DFT results

According to transition-state theory on r2SCAN+rVV10, H2O adsorbed on a full inhibitor layer of benzotriazole (bound by benzotriazole → C6H4N3* + ½ H2; 4.7 per nm²) on Cu (111), bare (A = 1.48 nm² per cell) (remark: this method missed its lab check on layers' densities and losses; includes a rearrangement of the surface) has an Arrhenius activation energy for molecular desorption (250 °C) of 0.45 eV, a log10 of the pre-exponential for desorption of the adsorbed molecule without reaction, in s⁻¹, at 250 °C of 17.0, a log10 of the molecular desorption rate constant in s⁻¹ at 150 °C of 11.6 and a log10 of the molecular desorption rate constant in s⁻¹ at 250 °C of 12.7.
At the transition-state theory on r2SCAN+rVV10 level, the reaction N-H* + Hf(MeCp)2Me(OMe) → N-Hf(MeCp)2Me* + MeOH (Hf(MeCp)2Me(OMe) = methoxo(methyl)bis(methylcyclopentadienyl)hafnium) at a full inhibitor layer of acetic acid (bound by AcOH + NH2* → C2H3O2* + NH3; 4.3 per nm²) on a-Si3N4 with an areal density of 4.3 per nm² for NH2 and 4.3 per nm² for NH (cell footprint 1.16 nm², gas pressure set to 10 Pa) (remark: not checked against measurements; a spectator ligand has slipped on or left its metal; its edge-sharing tetrahedra may be unusually reactive; one patch of a glass that a learned potential made; the slab has a lower form; with estimated vibrations) shows a 250 °C desorption rate constant of the gaseous product, as log10(k/s⁻¹) of 11.7 and a log10 of the reactive sticking coefficient at 250 °C of -23.9.
At the r2SCAN ΔSCF level, non-crystalline In–Ga–Zn oxide with [In]:[Ga]:[Zn] = 1:3:2 (undefected host, quenched structure no. 1) (remark: such values missed their lab check; a learned potential made the glass) shows a shift in the average binding-energy separation (O 1s minus In 3d) with respect to crystalline In2O3 of 0.17 eV, a change in the average O 1s − Ga 2p binding energy difference relative to crystalline β-Ga2O3 of -0.27 eV and a shift in the average binding-energy separation (O 1s minus Zn 2p) with respect to crystalline ZnO of -0.22 eV.
At the PBE0-D3(BJ)//ωB97X-D3(BJ) level, gaseous IrMeCl⁺ (triplet, cation of: chloro(methyl)iridium) (remark: the singlet is spin-contaminated, so the true gap is probably about twice this) shows a S–T gap E_singlet − E_triplet (without ZPVE) of 0.25 eV.
At the B3LYP-D4/C-PCM with no outer waters level, [Fe(C2O4)(H2O)4]⁰(aq) (octahedral, quintet, ligand bound by 2 carboxyl O; ligand, in any protonation state: oxalate) shows a length of the shortest bond between Fe and a carboxyl O of the ligand of 2.066 angstrom, a max r(Fe–O) for bound carboxyl O of 2.137 angstrom, a min. Fe–water bond length of 2.164 angstrom and a longest Fe–O(H2O) bond of 2.189 angstrom.
According to detailed balance with unit sticking on rev-vdW-DF2, tmeda adsorbed on Co/Si-terminated CoSi(100) (tmeda: tetramethylethylenediamine) (remark: this method missed its lab check on binding energies) has a base-10 logarithm of the desorption rate constant in s⁻¹ at 200 °C of -0.6, a base-10 logarithm of the desorption rate constant in s⁻¹ at 300 °C of 2.9 and a base-10 logarithm of the desorption rate constant in s⁻¹ at 400 °C of 5.3.
According to HSEsol, a vacancy on the oxygen sublattice complexed with a vacancy on the indium sublattice in IGZO (P2/m, monoclinic) (ordered cations, ground-state configuration in each charge state) (remark: not checked against measurements) has a P_min (q = -1, EF at VBM), lowest principal value of the elastic dipole tensor Pij (P > 0 for expansion) of -2.0 eV, a median eigenvalue of Pij for q = -1 and EF = Ev (positive = lattice expansion) of 4.0 eV and a maximum principal elastic dipole, charge -1, EF − E_VBM = 0 (positive for expansion) of 5.0 eV.
At the HSE06 hybrid DFT level, H interstitial near SiO2 on polar-face 4H-SiC (4.6 Å into the 4H-SiC from interface 1, the Si face, (0001), of 4H-SiC against SiO2, bonded to 1 C + 1 Si at charge +1, bonded to 3 Si at charge -1, Fermi level at the VBM of 4H-SiC, against H2 molecules) (remark: one site in one model; not checked against measurements) shows a ΔHf (q = +1) of 0.54 eV and a ΔHf (q = 0) of 2.85 eV.
According to LDA on r2SCAN+rVV10 geometries, V_Al–O_N at the 180° (11-20) DW in w-AlN (inversion domain boundary of armchair type, boundary area per complex 107 Å², charge state -2, constituents at (0.333, 0.667, 0) and (0.333, 0.667, -0.5) in the nonpolar reference structure) (remark: not checked against measurements; the defect partly reverses its neighbours; uncorrected for its images' field, which can attract the wall) has a binding energy of the defect to the domain wall, positive for attraction of 0.284 eV and a magnitude of the defect energy difference between the two domains of 0.856 eV.
At the HSE06 ΔSCF on r2SCAN+rVV10 geometries level, a C atom (in C12H15HfO; bonded to 3 H and C; one of 2 alike) of the adsorbed product of the step O-Hf(MeCp)2(OMe)* + H2O → O-Hf(MeCp)2(OH)* + MeOH (earlier: Hf(MeCp)2Me(OMe) binds at O-H and loses Me as CH4) on hydroxylated monoclinic HfO2(-111), with 2.3 terminal OH and 2.3 bridging OH per nm² (coverage 0.76 per nm²) (remark: not checked against measurements; the product may have lower forms) shows a core-level C 1s binding-energy shift (relative to C bonded to 3 H and C in gaseous Hf(MeCp)2Me(OMe)) of -0.09 eV.
According to HSE06 on r2SCAN+rVV10 geometries, a van der Waals stack of two oppositely oriented HfS2 monolayers in the AbC AcB arrangement (compressive normal stress of 8 GPa across the layers, letters run bottom to top, capital letters denote anions) (remark: not checked against measurements) has a site-averaged interlayer electrostatic potential difference φ_upper − φ_lower of -19.3 mV.
According to ωB97M(2)//PBE0-D3(BJ), the gas-phase reaction Al(CH3)BrCl → AlBrCl + CH3 (remark: not checked against measurements) has a ΔHr(T = 298 K) of 350.4 kJ mol⁻¹.
According to transition-state theory with Eckart tunneling on ωB97M-V//ωB97X-D3(BJ), the gas-phase abstraction Ru(cymene)(chd) + H → Ru(cyclo[C(CH(CH2)(CH3))CHCHC(CH3)CHCH])(chd) + H2 (chd: 1,3-cyclohexadiene, cymene: p-cymene) (remark: not checked against measurements) has a log₁₀ reaction probability per collision (100 °C, high-pressure limit) of -7.6, a log₁₀ reaction probability per collision (200 °C, high-pressure limit) of -6.5, a log₁₀ reaction probability per collision (300 °C, high-pressure limit) of -5.8 and a log₁₀ reaction probability per collision (400 °C, high-pressure limit) of -5.3.
According to ωB97M-V//ωB97X-D3(BJ), gaseous RuClBr3 (name: tribromochlororuthenium) (remark: a ground state's spin is unsure) has an anion relaxation energy (E_relaxed − E_neutral geometry) of -0.96 eV.
According to PBE0-D3(BJ)//ωB97X-D3(BJ), the gas-phase EI fragmentation pathway MoF5(NCO) + e⁻ → [MoF5]⁺ + NCO + 2e⁻ (remark: not checked against measurements) has a thermodynamic threshold (T = 0 K) of 12.53 eV.
At the DFT (PBEsol) level, wurtzite GaN with charge-compensating vacancies on 4.17% of cation sites and 4.17% of N sites (Ga46N46 cell at its equilibrium lattice parameters) (remark: not checked against measurements) shows a longitudinal wave velocity along the c axis at constant electric displacement of 7.35 km/s.